| compound | symmetry | system | method | remark | result |
|---|---|---|---|---|---|
| reaction Ru(dmpd)2* + O* → Ru(dmpd)* + CH3C(CH2)CHC(CH3)CH2O* on Ru(0001) | - | dmpd: 2,4-dimethylpentadienyl | optB88-vdW//rev-vdW-DF2 | this method puts whole depositions too far uphill | surface reaction energy ΔE, each adsorbate in its own cell -1.98 eV |
| the aqueous cleavage of the Al-N bond of Al(OH)2(H2O)-NHAl(OH)2(H2O) (a cluster model of AlN) by acetic acid | - | 3 further explicit waters, etchant at 1 mol/L, a path on which the metal first binds the new group | PBE0-D3(BJ)/SMD//B3LYP-D4 | this method missed its lab check; the change with temperature is unreliable; the metal has fewer neighbors than in many solids, so may react far more easily than its film; the metal may hold too few waters; ωB97M-V's barriers on metals are below measured ones; forms with a further bridge, which can be much lower, were left out | log10(k_Eyring/s⁻¹) per bond at 80 °C with 1 mol/L etchant 5.6 |
| *CF3C(O)CC(O)O → *CF3C(O)CCO + *O over Cu(111) | - | - | harmonic transition-state theory on rev-vdW-DF2 | this method missed its lab check on barriers | lg(k_fwd/s⁻¹) at 200 °C 7.5; lg(k_fwd/s⁻¹) at 300 °C 8.5; lg(k_fwd/s⁻¹) at 400 °C 9.2; log10 of the reverse rate coefficient in s⁻¹ per surface site at 300 °C, for unit coverages of the reacting species 9.4 |
| Ru adatom on Si-terminated NiSi2(111) (fluorite structure), one per surface cell | - | slab cut with (Ni) as the second layer, 0.78 Å beneath the top one, surface area per cell 151 Å² | r2SCAN + Boltzmann transport | this method missed its lab check on pure metals | diffusivity of surface scattering, 1 - p (0 if perfectly specular) 0.569; resistivity size-effect coefficient per surface, Δρ × t, thick-film limit 17.25 μΩ cm nm; diffuse scattering cross-section per defect, σ_diff 11.1 Å²; rise in ρd above the clean-surface value, normalised to one defect per nm² 3.37 μΩ cm nm |
| aqueous conversion of [Fe(C2H3N3)(H2O)5]²⁺ (octahedral, quintet, ligand bound by 1 ring N, protonated at ring N) to [Fe(C2H3N3)(H2O)4]²⁺ (trigonal bipyramidal, quintet, ligand bound by 1 ring N, protonated at ring N) | - | balanced by liquid water; ligand, in any protonation state: 1,2,4-triazole | r2SCAN-D4/SMD//B3LYP-D4 with no outer waters | not checked against measurements | standard-state Gibbs free energy change (25 °C) 22.9 kJ/mol |
| gas-phase reaction InMe3 + NH3 → InMe2(NH2) + CH4 | - | - | r2SCAN-D4//PBE0-D3(BJ) | not checked against measurements | reaction enthalpy ΔHr at T = 298 K -49.5 kJ/mol |
| amorphous Al2O3 with 7.2 OH per nm² | - | reaction [C5H7O2]* + Mo(NMe2)4 → NMe2* + [C5H7O2]Mo(NMe2)3* (Mo(NMe2)4 = tetrakis(dimethylamido)molybdenum) at a full inhibitor layer of acetylacetone (enol) (bound by Hacac + OH* → C5H7O2* + H2O; 3.6 per nm²), less one molecule per cell,, 1.11 nm² cell, gas at 10 Pa | transition-state theory on r2SCAN+rVV10 | not checked against measurements; a higher saddle may lie on the way; an unconfirmed saddle; one patch of a glass that a learned potential made; the slab has a lower form; with estimated vibrations | log10(ν / s⁻¹) of the reaction out of the adsorbed state at 250 °C 9.4; log10 of the rate constant from the adsorbed state in s⁻¹ at 250 °C -16.1 |
| InGaZnO4 (indium gallium zinc oxide) | P2/m, No. 10 | In vacancy (V(In)), Ga and Zn ordered in rows, charge -1, spin 1, on the In site with 6 O at a mean 2.19 Å, about C2h symmetry, nucleus: Zn with 5 O at 1.96 to 2.21 Å, 2.02 Å from the atom with the most spin, mean of 2 alike | DFT-HSE06 | this charge is never the stable one; the isotropic part lacks core polarization | ⁶⁷Zn isotropic hyperfine interaction A_iso -8.65 MHz; axial hyperfine parameter b(⁶⁷Zn) (where A∥ = a + 2b) 0.96 MHz |
| gas-phase reaction RuI3 → RuI2 + I | - | - | a collision-limit estimate on ωB97M-V//PBE0-D3(BJ) | not checked against measurements; spin-orbit coupling is treated only roughly | common logarithm of an upper bound on the high-pressure-limit rate constant in s⁻¹ at 200 °C 0.6; common logarithm of an upper bound on the high-pressure-limit rate constant in s⁻¹ at 300 °C 3.2; common logarithm of an upper bound on the high-pressure-limit rate constant in s⁻¹ at 400 °C 5.0 |
| gaseous HfCp2H2 | - | name: bis(cyclopentadienyl)dihydridohafnium | ωB97M-V//ωB97X-D3(BJ) | - | energy of the rearranged cation relative to the cation at the neutral geometry -2.13 eV |
| bare Mo(110) versus hydroxylated monoclinic ZrO2(-111), with 4.5 bridging OH per nm² | - | initial uptake of MoO2Cl2 after the inhibitor acetylacetone (enol) (100 Pa; a layer with a one-molecule gap in each cell wherever it stays), precursor at 10 Pa | transition-state theory on optB88-vdW//r2SCAN+rVV10 (no better than guessing on published processes) | r2SCAN+rVV10 missed its lab check on sticking probabilities; first steps on ideal surfaces, not a film's selectivity; the limits are for a further step that takes 1 s or no time; this approach missed its lab check on selectivity; uptake on Mo(110) may be too high; uptake on ZrO2 is rough | lower limit of log10 of the uptake-rate ratio Mo(110)/ZrO2 at 550 °C -4.1; upper estimate of log10 of the uptake rate on Mo(110) relative to ZrO2 at 550 °C 0.0 |
| otherwise clean Si(001)-2×1 having one P atom as dimer partner of the first atom | - | reaction Cl* + H* → HCl(g) (recombinative desorption) at neighbouring atoms of two dimers in one row (Si-Cl and Si-H), surface supercell of 2.36 nm² | r2SCAN+rVV10 | not checked against measurements | reaction energy ΔEr to the isolated products 3.01 eV |